Computed values

Formula	Space group	Case	Method	Remark	Result
Co2AsTe2	P63/mmc	(0001) surface	r²SCAN	-	E_ads(H) from r2SCAN 0.85 eV; ΔE_ads(OOH) at the r²SCAN level 4.647 eV; E_ads(H) − E_ads(OOH) (r²SCAN) -3.79 eV
Rb₃Mo₂Cl₉	P6₃/mmc	(101̄0)-oriented surface	the study of adsorption in HSE06 (starting from r2SCAN's structures)	-	energy of adsorption of CO from the Heyd–Scuseria–Ernzerhof (HSE06) functional -0.11 eV
La₉Ni₅O₁₉	Fmm2	Cuᵢ defect	r2SCAN+U	may include the filling of a band	interstitial copper binding energy 0.37 eV
Rh₂ZrGa	I4/mmm	-	r²SCAN	-	crystal density 9.82 g/cc; signed distance to the hull of all other phases (positive above) -63 meV atom⁻¹; cohesion energy 5.80 eV atom⁻¹; N(E_F) 0.26 per eV per atom
perovskite CaRhO3	Pnma	(121) surface, slab: large	r²SCAN	-	ΔE_ads(OH) at the r²SCAN level -0.45 eV; ΔE_ads(OOH) at the r²SCAN level 2.81 eV; E_ads(OH) − E_ads(OOH) (r2SCAN) -3.265 eV
WGa₁₅Ge₄Sb₈Te₄	Cm	(001)-oriented surface	r2SCAN+rVV10	-	surface formation energy 0.65 J/m²
BaAu₂P₄	Fddd	(001)-oriented surface	r²SCAN	may be polar	surface formation energy 0.76 J/m²
KMgP	P4/nmm	-	HSE06+D3	-	calculated E_g 2.89 eV
NiAs-type MgTe	-	Va_{Mg}⁰ defect	r2SCAN+rVV10	-	change in total cell magnetization due to one vacancy 0.00 μ_B
Tl₂MgF₈	C2/m	-	r2SCAN+rVV10	-	enthalpy of formation -2.53 eV atom⁻¹
CdIn₄Bi₄S	R3m	-	HSE	-	calculated E_g 0.00 eV
Ba₂ZnS₃	Pnma	-	HSE	-	enthalpy of formation -1.87 eV atom⁻¹